With DFT (PBEsol), we obtain for CdZnS2 (P3m1) (P3m1 ordering, 38% unlike pairs) (remark: doubtful: it includes the strain energy of another functional's geometry) a formation energy from the elements of -0.68 eV atom⁻¹.

With DFT (LDA), we obtain for CdVAsO6 (P-1) a formation energy from the elements of -1.93 eV atom⁻¹.

With PBE+D3(BJ), we obtain for SbVTe4 (P6_3/mmc) a formation energy from the elements of -0.08 eV atom⁻¹.

Calculations on Ge2Si3 (Cm) with DFT (PBEsol) yield a formation energy from the elements of 0.01 eV atom⁻¹.

Calculations on KLi2AuO2 (Ama2) with DFT (r2SCAN) (remark: doubtful: it includes the strain energy of another functional's geometry) yield a formation energy from the elements of -1.20 eV atom⁻¹.

Calculations on ZrSiC2 (R3m) with DFT (PBE) (remark: doubtful: it includes the strain energy of another functional's geometry) yield a formation energy from the elements of 0.00 eV atom⁻¹.

Calculations on Ru6MoSi6 (P6/mmm) with r²SCAN+rVV10 yield a formation energy from the elements of -0.24 eV atom⁻¹.

With DFT (PBEsol), we obtain for KCu3MnS4 (P-43m) a formation energy from the elements of -0.45 eV atom⁻¹.